Calculated properties

1. Mg2SeTe (R-3m): AFQMC cohesive energy per atom 3.280 eV/atom
2. AgIn2 (Fm-3m): BEEF-vdW frequency of the lowest Γ-point optical mode (negative values denote imaginary frequencies) 91.98 cm-1
3. Fr2BaSrF6 (Fm-3m): LDA calculated VBM–CBM gap 5.20 eV
4. Mg3ZnO4 (Pm-3m), +2% biaxial strain in the (001) plane: HSE06 calculated VBM–CBM gap 3.82 eV
5. InAl3AsSb3 (Cm), +1% equibiaxial strain in (001): HSE06 calculated VBM–CBM gap 0.99 eV
6. CoNi5 (P4/mmm), +1.6% strain along the [110] axis, no transverse cell relaxation: mBEEF density of states within about 0.2 eV of the Fermi energy 1.021 states/eV per atom, degree of spin polarisation around EF -74.15 %, maximum local spin moment 1.964 μ_B
7. Ti3Rh (Fm-3m): vdW-DF-cx (remark: not the ground state) E_form -0.36 eV/atom
8. Ru2NiAl3 (P-3m1), pressurized to 2.5 GPa: HSE06 (remark: without LO-TO splitting) highest optical phonon frequency at Γ 369 cm-1